Computed values

Formula  Symmetry  Case  Functional  Remark  Result
hexagonal Zr2SbP  P63/mmc  -  r²SCAN  -  cell parameter a 3.845 Å; unit-cell edge length c 13.316 Å
the gas-phase reaction Al(C2H5)2(acac) → AlH(C2H5)(acac) + C2H4  -  acac: acetylacetonate  transition-state theory on ωB97M-V//PBE0-D3(BJ) with Lindemann falloff  this method missed its lab check on main-group rates  log10(k/s⁻¹) at 300 °C and 100 Pa N2 -7.6
amorphous In-Ga oxide (In:Ga = 1:1)  -  O atom (bonded to 1 In and 2 Ga; 2.75 Å from the defect) at an O vacancy (charge 0; the missing O was bonded to 3 In; nearest metals In at 1.8 Å, In at 2.0 Å, In at 2.0 Å, Ga at 3.2 Å and In at 3.6 Å)  HSE06 on r²SCAN geometries  such values missed their lab check; a learned potential made the glass  ¹⁷O quadrupolar coupling constant C_Q 6.56 MHz
CpH adsorbed on bare Cu(111)  -  coverage 1.14 per nm², intact  rev-vdW-DF2  -  shortest C_ads–Cu_surf bond distance 2.27 Å
bare Mo(110)  -  S atom (in CH3OS; bonded to O and C, and to 2 Mo of the surface) of reacted MeSO3H (split into CH3OS (on Mo), O (on Mo) and OH (on Mo)), coverage 0.89 per nm²  RPBE ΔSCF on r²SCAN+rVV10 geometries  not checked against measurements; other products may be lower  core-level S 2p3/2 binding-energy shift (relative to S bonded to 3 O and C in gaseous MeSO3H, after adding the adsorbate-free surface's work function) -5.73 eV
monoclinic IGZO  P2/m  Si-Zn pair (Si_Ga–Zn_Ga), with its cations ordered, in its lowest form at each charge  HSE  not checked against measurements  relaxation volume for q = +1, EF at the VBM 3.7 Å³; trace of the relaxation volume tensor for q = +1, EF at the CBM 7.4 Å³
XeF2 adsorbate on the clean (110) surface of tungsten  -  coverage 0.88 per nm², reacted: split into Xe (on W) and 2 × F (on W), 2 Xe-F bonds opened  r²SCAN+rVV10  -  shortest Xe_ads–W_surf bond distance 3.39 Å; shortest F_ads–W_surf bond distance 2.11 Å
hydroxylated α-Al2O3(0001), with 5.1 terminal OH and 5.1 bridging OH per nm²  -  band of the bend of OH bonded to Al (mixed with the antisymmetric Al-O stretch of OH bonded to three Al; bend of OH bonded to three Al; 7 modes per cell), 1.4 nm² cell  r²SCAN+rVV10  such values missed their lab check in r2SCAN+rVV10  ω_harm (lowest mode of the band) 629 1/cm; max. harmonic freq. in the band 665 1/cm
the gas-phase ion-pair formation e⁻ + FeI2(CO) → FeI2⁻ + CO⁺ + e⁻  -  -  ωB97M-V//ωB97X-D3(BJ)  not checked against measurements  Eth (thermochemical, 0 K) 12.22 eV
cubic tantalum  Im-3m  Ta-site P impurity at the edge dislocation (b = 1/2⟨111⟩), Burgers vector 1/2⟨111⟩, line along ⟨112⟩, glide plane (110), one defect per 8.0 Å of line  r²SCAN on PBEsol geometries  this method missed its lab check  dislocation binding energy Eb (Eb > 0 means attraction) 1.46 eV
rhodium adatoms on the (211) face of rhodium  -  1.07 nm² cell  rev-vdW-DF2  not checked against measurements; at best metastable in rev-vdW-DF2; a forced packing, past saturation  average formation energy per adsorbate with respect to solid Rh, 17.8 adsorbates/nm² 0.27 eV
the gas-phase dissociative ionization e⁻ + (CF3)2C=CH2 → CF3C(CF2)CH2⁺ + F + 2 e⁻  -  parent molecule: hexafluoroisobutene  B2GP-PLYP-D3(BJ)//ωB97X-D3(BJ)  this method's mean absolute error is over its lab check's limit  Eth (thermochemical, 0 K) 12.88 eV